Computed values

According to r2SCAN, an In atom (bonded to 3 O and 1 H; to 4 O without the defect; 1.77 Å from the defect) at an O vacancy holding one H (charge +1; as H on metal; the missing O was bonded to 1 In, 1 Ga and 1 Zn; nearest metals In at 2.0 Å, Zn at 2.0 Å, Ga at 3.4 Å, In at 3.6 Å and Zn at 4.1 Å) in InGaZnO4 in a low-density amorphous state at 4.75 g/cm³ (remark: not checked against measurements; a learned potential made the glass; without the cell's charged background, about 0.2 eV higher per unit of positive charge; with the core hole its sign may differ) has an initial-state In 1s core-level binding energy shift relative to the In average in the defect-free film of 0.86 eV and an initial-state indium 1s core-electron binding energy minus that of the same atom without the defect of 0.43 eV.